First-principles data

With HSE, we obtain for a neutral As-site vacancy in AuInAs₂ (C2/m) (36-atom cell) an average DOS within approximately ±0.4 eV of the Fermi level of 0.246 states/eV per atom.
With HSE, we obtain for Sn substituting for Mg (next to 4 Mg and 12 Zn) in Zn₈TiMg₃ (P3m1) (1 in 9) an average DOS within approximately ±0.4 eV of the Fermi level of 0.375 states/eV per atom.
Calculations on Ta₂PtTe₅Se (Cm) with rVV10 yield an average DOS within approximately ±0.4 eV of the Fermi level of 0.262 states/eV per atom and a mixing energy relative to PtTa₂Se₆ and PtTa₂Te₆ in the C2/m structure of 6.481 meV atom⁻¹.
Calculations on a neutral Ru-site vacancy (8-fold site) in Al₄CoRu₃ (P4/mmm) (32-atom cell) with r²SCAN yield an average DOS within approximately ±0.4 eV of the Fermi level of 0.602 states/eV per atom.